{"formula": "AuBiO2", "sg": "No. 194", "xc": "PBEsol", "bulk modulus B_0 [GPa]": 106}
{"formula": "Y2Mn3CoSi4", "sg": "No. 115", "xc": "PBEsol", "bulk modulus B_0 [GPa]": 148}
{"formula": "tetrafluorosilane", "sg": "No. 217", "xc": "vdW-DF2", "bulk modulus B_0 [GPa]": 13}
{"formula": "CrTa4NbB6", "sg": "No. 10", "xc": "PBEsol", "bulk modulus B_0 [GPa]": 261}
{"formula": "Sc3SnP2", "sg": "No. 194", "xc": "HSE06", "bulk modulus B_0 [GPa]": 88}
{"formula": "LuGeSi", "sg": "No. 63", "case": "lattice fixed to that of YGeSi", "xc": "PBEsol", "bulk modulus B_0 [GPa]": 64}
{"formula": "MnFeCd", "sg": "No. 62", "xc": "SevenNet-l3i5 (machine-learned potential)", "bulk modulus B_0 [GPa]": 90}
{"formula": "CdCrRh4Ga2", "sg": "No. 123", "xc": "PBEsol", "bulk modulus B_0 [GPa]": 204}
{"formula": "Nb3Ru2Mo3", "sg": "Immm", "xc": "MACE-MPA-0 (machine-learned potential)", "bulk modulus B_0 [GPa]": 276}
{"formula": "Co2FePd", "sg": "P4/nmm", "xc": "LDA", "bulk modulus B_0 [GPa]": 238}
{"formula": "Ir2PtAl3", "sg": "No. 123", "xc": "PBEsol", "bulk modulus B_0 [GPa]": 227}
{"formula": "L12 LuPd3", "xc": "PET-OMAD-S (machine-learned potential)", "bulk modulus B_0 [GPa]": 153}
{"formula": "VPd2Au", "sg": "R-3m", "xc": "r2SCAN", "bulk modulus B_0 [GPa]": 177}
{"formula": "InAl3P3As", "sg": "P3m1", "xc": "GFN1-xTB (tight binding)", "bulk modulus B_0 [GPa]": 68}
{"formula": "Ti3Nb2V2", "sg": "No. 12", "xc": "MACE-MPA-0 (machine-learned potential)", "bulk modulus B_0 [GPa]": 117}
{"formula": "La6BiSe8", "sg": "No. 225", "xc": "r2SCAN", "bulk modulus B_0 [GPa]": 61}
{"formula": "Ga3N2As", "sg": "R32", "xc": "r2SCAN+rVV10", "bulk modulus B_0 [GPa]": 41}
{"formula": "HfZr5N6", "sg": "No. 189", "case": "lattice fixed to that of HfZr5O6", "xc": "SevenNet-0 (machine-learned potential)", "bulk modulus B_0 [GPa]": 206}
{"formula": "CdGa2", "sg": "I4/mmm", "xc": "PET-OMat-S (machine-learned potential)", "bulk modulus B_0 [GPa]": 45}
{"formula": "IrNi2Cu2", "sg": "No. 44", "xc": "MACE-MPA-0 (machine-learned potential)", "bulk modulus B_0 [GPa]": 182}
{"formula": "Sc3Au2In", "sg": "No. 123", "xc": "SevenNet-l3i5 (machine-learned potential)", "bulk modulus B_0 [GPa]": 83}
{"formula": "PtNiCu2Al6", "sg": "P3m1", "xc": "PET-OMat-S (machine-learned potential)", "bulk modulus B_0 [GPa]": 119}
{"formula": "W2Fe3Sb", "sg": "P63/mmc", "xc": "PET-OMat-S (machine-learned potential)", "bulk modulus B_0 [GPa]": 209}
{"formula": "ZnNi5", "sg": "No. 191", "xc": "PET-OMat-S (machine-learned potential)", "bulk modulus B_0 [GPa]": 156}
{"formula": "Fe3Pt2", "sg": "P-3m1", "xc": "MACE-MPA-0 (machine-learned potential)", "bulk modulus B_0 [GPa]": 169}
{"formula": "Zn6SSe4Te", "sg": "No. 156", "xc": "MACE-MPA-0 (machine-learned potential)", "bulk modulus B_0 [GPa]": 55}
{"formula": "Sr4AuIn3", "sg": "No. 25", "xc": "SevenNet-0 (machine-learned potential)", "bulk modulus B_0 [GPa]": 30}
{"formula": "RuCu3Al6", "sg": "No. 156", "xc": "SevenNet-0 (machine-learned potential)", "bulk modulus B_0 [GPa]": 111}
{"formula": "Zr4IrRh3As4", "sg": "No. 215", "xc": "PBEsol", "bulk modulus B_0 [GPa]": 166}
{"formula": "AgZnInTe3", "sg": "No. 8", "xc": "MACE-MPA-0 (machine-learned potential)", "bulk modulus B_0 [GPa]": 38}
{"formula": "cobalt sesquioxide", "sg": "No. 206", "xc": "SevenNet-0 (machine-learned potential)", "bulk modulus B_0 [GPa]": 58}
{"formula": "FePtPdNi5", "sg": "No. 123", "xc": "PET-OMat-S (machine-learned potential)", "bulk modulus B_0 [GPa]": 191}